Calculated properties

- (11-20) O4RaSn3 surface [P-62c, hexagonal]: r2SCAN meta-GGA surface energy σ 0.43 J/m²
- (1 0 -1) BiS6Sb3 surface [P2_1/m, monoclinic]: r2SCAN+rVV10 surface energy σ 0.28 J/m²
- (1 0 3) CuHf4Rh surface [P4/mmm, tetragonal]: r2SCAN+rVV10 surface energy σ 2.12 J/m²
- Ti(NO3)4 [P21/c], (100) surface: r2SCAN+rVV10 surface energy σ 0.15 J/m²
- BiIn2Te3 [Immm], (103) surface: r2SCAN meta-GGA surface energy σ 0.22 J/m²
- (1 0 0) Ga3Ti4V surface [I4/mmm, tetragonal]: r2SCAN meta-GGA surface energy σ 1.99 J/m²
- (11-21) molybdenum monoarsenide surface [P-6m2, hexagonal]: r2SCAN+rVV10 surface energy σ 1.99 J/m²
- (1 0 1) Al2Au7Cd surface [P2_1, monoclinic]: r2SCAN meta-GGA surface energy σ 0.72 J/m²
- (1 1 1) ZnZr surface [Pm-3m, cubic]: DFT-LDA surface energy σ 2.08 J/m²
- Sc2InS [P63/mmc], (10-11) surface: r2SCAN+rVV10 surface energy σ 1.20 J/m²
- (1 1 0) Li3Nd3O12Te2 surface [Ia-3d, cubic]: r2SCAN meta-GGA surface energy σ 1.23 J/m²
- Ag2TaNbO6 [P4/mmm], (001) surface: r2SCAN meta-GGA (remark: may be polar) surface energy σ 1.46 J/m²
- (0 0 1) ordered Mg0.75Zn0.25Te surface [I-42m, tetragonal]: r2SCAN meta-GGA surface energy σ 0.53 J/m²
- (0 1 0) Cu2S3SeSiZn surface [Pc, monoclinic]: r2SCAN meta-GGA surface energy σ 0.37 J/m²
- (1 1 -1) indium orthoniobate surface [P2/c, monoclinic]: r2SCAN meta-GGA surface energy σ 0.99 J/m²
- SrP3 [C2/m], (110) surface: r2SCAN meta-GGA surface energy σ 0.76 J/m²
- Zr3GaC [Cmcm], (130) surface: r2SCAN meta-GGA surface energy σ 1.86 J/m²
- (1 1 0) Ag24S32Sb7Si surface [Cm, monoclinic]: r2SCAN meta-GGA surface energy σ 0.19 J/m²
- (1 3 1) CaFe3O5 surface [Cmcm, orthorhombic]: r2SCAN meta-GGA surface energy σ 0.94 J/m²
- YIr3 [R-3m], (02-21) surface: r2SCAN meta-GGA surface energy σ 2.16 J/m²
- Hf3Nb2Ga3 [P63/mcm], (21-30) surface: r2SCAN meta-GGA surface energy σ 2.35 J/m²
- (1 0 0) Ag3Ca3Ga8 surface [Immm, orthorhombic]: r2SCAN meta-GGA surface energy σ 1.01 J/m²
- TcOs [P-6m2], (0001) surface: r2SCAN meta-GGA surface energy σ 2.85 J/m²
- (0001) CdCuSm surface [P-62m, hexagonal]: r2SCAN meta-GGA surface energy σ 1.19 J/m²